Simulation summary

1. P at the Σ3 (112)[1-10] symmetric tilt grain boundary in fcc Rh, one solute atom per 0.71 nm²: PBEsol (remark: the same calculation in r2SCAN missed its lab check) solute segregation energy to the lowest-energy site from a substitutional site in bulk Rh (negative if bound) -1.29 eV